Computed values

## HF-mediated Si–Ge bond scission in the SiGe model cluster Si(OH)3-GeH3 in water, plus 3 explicit H2O, etchant conc. 1 M, proceeding associatively
ωB97M-V/SMD//B3LYP-D4 results
remark: this method missed its lab check
Gibbs free energy of the reactant complex relative to the separated reactants at 25 °C: 21.0 kJ/mol
Gibbs free energy of the first transition state (Si-F bond formation and 2 H transfers) relative to the separated reactants at 25 °C: 53.2 kJ/mol
Gibbs energy change from the separated reactants to the first intermediate (adduct) at 25 °C: 38.4 kJ/mol
ΔG‡(TS2) with respect to the separated reactants for Si–Ge bond scission at 25 °C: 53.5 kJ/mol
free energy of intermediate 2, with the bond cleaved and a new group on the centre, relative to the isolated reactants at 25 °C: 31.5 kJ/mol
relative free energy of the product complex (PC) at 25 °C, with the sum of the isolated reactants set to zero: -95.7 kJ/mol